Calculated properties

- monoclinic Br8Fe2Fr (C2/m): r²SCAN+U+rVV10 shortest Fe–Br distance 2.32 Å, shortest Fr–Br distance 3.69 Å